First-principles data

Formula; Space group; Method; Result
BaAl2As2; P21/c; r2SCAN with spin–orbit coupling; "spin splitting of the valence band 0.00 meV; valence-band linear Rashba/Dresselhaus spin-splitting coefficient 0.00 eV Å; energy separation of the spin-split conduction bands 0.00 meV; spin-splitting strength α in the conduction band 0.00 eV Å"
C13H17BrClNO2; #4; r2SCAN with spin–orbit coupling; "spin splitting of the valence band 6 meV; energy separation of the spin-split conduction bands 0.00 meV"
C10H8Cl3N3OS; #2; r2SCAN with spin–orbit coupling; "spin splitting of the valence band 0.00 meV; valence-band linear Rashba/Dresselhaus spin-splitting coefficient 0.00 eV Å; energy separation of the spin-split conduction bands 0.00 meV; spin-splitting strength α in the conduction band 0.00 eV Å"
C6H16MgO8; #14; r2SCAN with spin–orbit coupling; "spin splitting of the valence band 0.00 meV; valence-band linear Rashba/Dresselhaus spin-splitting coefficient 0.00 eV Å; energy separation of the spin-split conduction bands 0.00 meV; spin-splitting strength α in the conduction band 0.00 eV Å"
KGaH2; #62; r2SCAN with spin–orbit coupling; "spin splitting of the valence band 0.00 meV; valence-band linear Rashba/Dresselhaus spin-splitting coefficient 0.00 eV Å; energy separation of the spin-split conduction bands 0.00 meV; spin-splitting strength α in the conduction band 0.00 eV Å"
LiIO3; P42/n; r2SCAN with spin–orbit coupling; "spin splitting of the valence band 0.00 meV; valence-band linear Rashba/Dresselhaus spin-splitting coefficient 0.00 eV Å; energy separation of the spin-split conduction bands 0.00 meV; spin-splitting strength α in the conduction band 0.00 eV Å"
K2HfBr4Cl2; #12; r2SCAN with spin–orbit coupling; "spin splitting of the valence band 0.00 meV; valence-band linear Rashba/Dresselhaus spin-splitting coefficient 0.00 eV Å; ΔSO (conduction band) 0.30 eV; energy separation of the spin-split conduction bands 0.00 meV; spin-splitting strength α in the conduction band 0.00 eV Å"
Ba2MgGa2P4; C2/m; r2SCAN with spin–orbit coupling; "spin splitting of the valence band 0.00 meV; valence-band linear Rashba/Dresselhaus spin-splitting coefficient 0.00 eV Å; energy separation of the spin-split conduction bands 0.00 meV; spin-splitting strength α in the conduction band 0.00 eV Å"
beta-cryolite (sodium hexafluoroaluminate); #71; r2SCAN with spin–orbit coupling; "spin splitting of the valence band 0.00 meV; valence-band linear Rashba/Dresselhaus spin-splitting coefficient 0.00 eV Å; energy separation of the spin-split conduction bands 0.00 meV; spin-splitting strength α in the conduction band 0.00 eV Å"
C32H30Fe2N4O2; P-1; r2SCAN with spin–orbit coupling; "spin splitting of the valence band 0.00 meV; valence-band linear Rashba/Dresselhaus spin-splitting coefficient 0.00 eV Å; energy separation of the spin-split conduction bands 0.00 meV; spin-splitting strength α in the conduction band 0.00 eV Å"
indium monosulfide; #187; r2SCAN with spin–orbit coupling; "spin splitting of the valence band 0.00 meV; energy separation of the spin-split conduction bands 0.00 meV"
dmitryivanovite (monocalcium aluminate); -; r2SCAN with spin–orbit coupling; "spin splitting of the valence band 0.00 meV; valence-band linear Rashba/Dresselhaus spin-splitting coefficient 0.00 eV Å; energy separation of the spin-split conduction bands 0.00 meV; spin-splitting strength α in the conduction band 0.00 eV Å"